{"compound": "RbSn2BrCl4", "space_group": "I4/mcm", "method": "r2SCAN+rVV10 shifted to the HSE06 gap", "long-wavelength refractive index": 2.07, "high-frequency dielectric constant": 4.29, "refractive index at a wavelength of 589 nm": 2.17, "long-wavelength birefringence": 0.138, "birefringence at a wavelength of 589 nm": 0.194, "Abbe number Vd": 13}
{"compound": "RbAg2YCl6", "space_group": "R3", "method": "r2SCAN+rVV10", "electron density-of-states effective mass [mₑ]": 0.44, "effective DOS Nc (T = 300 K) [per cm³]": 7.2e+18, "energy offset of the second conduction band from the first [eV]": 0.99, "hole effective mass mh* [mₑ]": 1.8, "effective hole mass for density of states calculations [mₑ]": 7.2, "valence band effective density of states Nv at 300 K [per cm³]": 4.9e+20}
{"compound": "TaNiAu2", "space_group": "P4mm", "method": "r²SCAN", "ρλ figure of merit along the worst transport axis [×10⁻¹⁶ Ω m²]": 14.4}
{"compound": "NaLiTcBr6", "space_group": "P-31c", "method": "r2SCAN+rVV10", "electron effective mass [mₑ]": 7.60}